First-principles data

Formula & Symmetry & Case & Method & Formation energy [eV atom⁻¹] & measured \\
\hline
MoZrC2 & R-3m, rhombohedral & - & DFT (r2SCAN) & -0.4 & - \\
AlInTe3 & Cc, monoclinic & - & DFT (r2SCAN) & -0.5 & - \\
Cd23Mg8PbSe32 & P-42m, tetragonal & - & HSEsol & -0.9 & - \\
Sn2Au4K & I4/mcm, tetragonal & - & DFT (r2SCAN) & -0.2 & - \\
Li3Be2GeBi & P-4m2, tetragonal & non-spin-polarized & DFT (r2SCAN) & -0.1 & - \\
Ba2PdCu & Pmmn & - & DFT (r2SCAN) & -0.3 & - \\
Ga7Cd16Ag8AsS32 & Cm, monoclinic & - & r²SCANh & -0.7 & - \\
SnHgCu2Te2Se2 & C2, monoclinic & - & r²SCAN+rVV10 & -0.2 & - \\
SC16 GaAs & Pa-3, cubic & - & DFT (r2SCAN) & -0.3 & GaAs (zincblende, F-43m): formation enthalpy -74 kJ/mol \\
Sr7NiRu8F48 & P1 & - & DFT (r2SCAN) & -2.8 & - \\
V2NiO6 & C2/c, monoclinic & - & r²SCAN+U & -2.1 & - \\
Mn2YO5 & Pbam, orthorhombic & - & r²SCAN+U & -2.7 & - \\
Pt3Ge4IrSe4 & P1, triclinic & - & r²SCAN+rVV10 & -0.5 & - \\
GaInAg2O4 & P-3m1, trigonal & - & r²SCAN+rVV10 & -1.3 & - \\
anti-bixbyite Ca3N2 & - & non-spin-polarized & DFT (r2SCAN) & -1.0 & Ca3N2 (Ia-3): formation enthalpy -431 kJ/mol (single crystal, 298 K) \\
Bi7ReSb24Se48 & Cm & - & r²SCAN+rVV10 & -0.3 & - \\
ZnAuTi6 & Pm-3, cubic & - & DFT (r2SCAN) & -0.3 & - \\
HgPd5As & P4/mmm, tetragonal & - & DFT (r2SCAN) & -0.3 & - \\
WLu2O6 & P2/c, monoclinic & - & DFT (r2SCAN) & -3.3 & - \\
CuZn2GaTe4 & I-42m & - & r²SCAN+rVV10 & -0.4 & - \\
La3AlO6 & Cmc21 & - & DFT (r2SCAN) & -3.6 & - \\
TcZr7Hf8O32 & P1, triclinic & - & DFT (r2SCAN) & -3.6 & - \\
MoSi2-type Ti2Pd & I4/mmm & - & DFT (r2SCAN) & -0.5 & - \\
Sc4SeS4 & I4/m & - & DFT (r2SCAN) & -2.2 & - \\
VCaO2 & R-3m, rhombohedral & - & r²SCAN+rVV10 & -2.8 & - \\
TTCP (Ca4O9P2) & - & - & DFT (r2SCAN) & -3.1 & formation enthalpy -4760 kJ/mol \\
Sb3O4F & P21/c & - & r²SCAN+rVV10 & -1.6 & - \\
PtBaSi2 & Pmmn, orthorhombic & - & DFT (r2SCAN) & -0.8 & - \\
ZnAl(HAsO4)(AsO4)·2H2O & P2_1, monoclinic & non-spin-polarized & r²SCAN+rVV10 & -1.6 & - \\
Bi4RbSe7 & C2/m, monoclinic & - & r²SCAN+rVV10 & -0.6 & - \\
Pb3Na2S4 & C2/m, monoclinic & - & r²SCAN+rVV10 & -0.8 & - \\
Ti7S12 & P-1, triclinic & - & DFT (r2SCAN) & -1.6 & - \\